Crystal, Case, Functional, Remark, Result
Mo(110) slab with a C₂H₅ adsorbate layer, surface cell area 1.12 nm², r²SCAN+rVV10//rev-vdW-DF2, "a forced packing, past saturation", "integral formation energy per adsorbate at 9.8 nm⁻², CH₄(g)/H₂(g) references 1.65 eV"
an adlayer of NH2 on Si-terminated PtSi(011) (axes b < a < c), 1.58 nm² cell, optB88-vdW//rev-vdW-DF2, not checked against measurements; the surface itself rearranges, "integral formation energy per adsorbate at 10.1 nm⁻², NH₃(g)/H₂(g) references -0.71 eV"
Rh(111) slab with a NH₂ adsorbate layer, surface cell area 1.01 nm², RPBE//rev-vdW-DF2, at best metastable in rev-vdW-DF2, "integral formation energy per adsorbate at 12.9 nm⁻², NH₃(g)/H₂(g) references 0.84 eV"
adsorbate layer of CH₃O on Mo₃Si(110) with Si termination, surface cell area 1.35 nm², optB88-vdW//rev-vdW-DF2, not checked against measurements; the surface itself rearranges; at best metastable in rev-vdW-DF2, "mean formation energy per adsorbate at 12.6 per nm², referenced to CH₄(g), H₂O(g) and H₂(g) 0.75 eV"
Si adatom overlayer on Co/Si-terminated CoSi₂(110), surface cell area 1.21 nm², optB88-vdW//rev-vdW-DF2, not checked against measurements; at best metastable in rev-vdW-DF2, "integral formation energy per adsorbate at 16.5 nm⁻², SiH₄(g)/H₂(g) references -0.08 eV"
adsorbate layer of CH₃O on TaSi₂(101̄2) with Si termination, surface cell area 1.53 nm², r²SCAN+rVV10//rev-vdW-DF2, "not checked against measurements; the surface itself rearranges; may be far too high, as forms that rebuild the surface were set aside", "mean formation energy per adsorbate at 11.8 per nm², referenced to CH₄(g), H₂O(g) and H₂(g) 0.49 eV; mean formation energy per adsorbate at 13.1 per nm², referenced to CH₄(g), H₂O(g) and H₂(g) 0.71 eV; mean formation energy per adsorbate at 13.8 per nm², referenced to CH₄(g), H₂O(g) and H₂(g) 1.00 eV"
Al₃Ti(110)-Al surface carrying an atomic O adlayer, surface cell area 1.4 nm², r²SCAN+rVV10//rev-vdW-DF2, not checked against measurements; the surface itself rearranges; may include the slab's own magnetism, "E_form per adsorbate (mean, 19.3 nm⁻², O₂(g) reference) -4.62 eV"
an adlayer of atomic Si on Ir(211), 1.09 nm² cell, RPBE//rev-vdW-DF2, -, "integral formation energy per adsorbate at 12.8 nm⁻², SiH₄(g)/H₂(g) references -1.01 eV"